Computed values

hexagonal Au$_{2}$C (space group P6$_{3}$/mmc, hexagonal), using the Au$_{2}$B cell parameters | PBEsol | density of states within about 0.2 eV of the Fermi level 0.405 states/eV per atom
orthorhombic ordered Cd$_{0.75}$Hg$_{0.25}$S (space group Amm2, orthorhombic) | LDA+SOC | calculated smallest direct gap 0.369 eV
Ge1 S2 Zn1 (space group R3m), in the unit cell of ZnGeSe2 | r2SCAN+rVV10 | calculated band gap 1.45 eV
CaPtAs (space group P-6m2) | vdW-DF2 | resistivity times mean free path, ρλ (along c) 20.69 10⁻¹⁶ Ω m²
Ti8Fe3Ni (space group P422) | HSE06 | formation energy 0.12 eV/atom
cubic AlRhTiMg (space group F-43m, cubic) | r2SCAN (remark: without LO-TO splitting) | highest zone-center phonon frequency 370 cm-1
tetragonal Sr$_{2}$Ba$_{2}$As$_{2}$O (space group I4/mmm, tetragonal) | HSE06 (remark: without LO-TO splitting) | highest zone-center phonon frequency 312 cm-1
monoclinic Al$_{4}$NPAs$_{2}$ (space group Pm, monoclinic) | HSE06 | volume 18.5 Å³/atom